First-principles data

Formula & Space group & System & Functional & Remark & Formation energy with the Fermi level at midgap [eV] \\
\hline
CdIn$_4$As$_4$Se & R3m & In-site Mg (Mg$_{\mathrm{In}}$), 3a (0, 0, 0.6), allowed μ$_i$ giving the lowest defect ΔH$_f$ & r²SCAN+rVV10 with HSE06 band edges & - & 0.64 \\
ScAsS$_3$ & Pnma & Sc-site Ni (Ni$_{\mathrm{Sc}}$), Δμ at the growth limit of lowest defect ΔH$_f$ & r²SCAN+rVV10 with HSE06 band edges & - & 0.87 \\
ZnAs2 & P43212 & Se on As's site, site 8b at 0.0 0.98 0.87, in the growth that favours it most & r²SCAN with HSE06 band edges & - & 1.31 \\
cinnabar (HgS) & - & S-site F (F$_{\mathrm{S}}$), Δμ at the growth limit of lowest defect ΔH$_f$ & r²SCAN+rVV10 with HSE06 band edges & - & 0.75 \\
LaAs$_2$ & Cc & As-site Si (Si$_{\mathrm{As}}$), 4a (0.32, 0.37, 0.97), allowed μ$_i$ giving the lowest defect ΔH$_f$ & r²SCAN with HSE06 band edges & - & 1.39 \\
K$_2$LiInAs$_2$ & Cmce & K vacancy defect (Vac$_{\mathrm{K}}$), Wyckoff 8e, fractional coordinates (0.25, 0.18, 0.25), defect formation energy minimized over allowed chemical potentials & r²SCAN+rVV10 with HSE06 band edges & - & 0.27 \\
RbH$_2$PO$_3$ & P2$_1$/c & Rb vacancy defect (Vac$_{\mathrm{Rb}}$), Wyckoff 4e, x = 0.4, y = 0.24, z = 0.49, equilibrated with the competing phases the compound would decompose into & r²SCAN with HSE06 band edges & further charges may be stable & 1.31 \\
CaGa$_2$As$_2$ & R$\bar{3}$m & As-site O (O$_{\mathrm{As}}$), Δμ at the growth limit of lowest defect ΔH$_f$ & r²SCAN with HSE06 band edges & - & 1.22 \\
Pb$_2$NbO$_2$(SeO$_3$)$_2$Cl & P2$_1$ & O vacancy defect (Vac$_{\mathrm{O}}$), 2a (0.33, 0.51, 0.76), allowed μ$_i$ giving the lowest defect ΔH$_f$ & r²SCAN with HSE06 band edges & further charges may be stable & 1.30 \\
Ba$_2$CaC$_6$O$_6$N$_6$ & R$\bar{3}$ & Ca vacancy defect (Vac$_{\mathrm{Ca}}$), μ$_i$ fixed by the host's decomposition phases & r²SCAN with HSE06 band edges & further charges may be stable & 3.43 \\
CdZnTe2 & P-4m2 & Cd on Zn's site, in the growth that favours it most & r²SCAN+rVV10 with HSE06 band edges & - & -0.01 \\
bromellite (BeO) & - & O self-interstitial (O$_{\mathrm{i}}$), Δμ at the growth limit of lowest defect ΔH$_f$ & r²SCAN with HSE06 band edges & further charges may be stable & 4.98 \\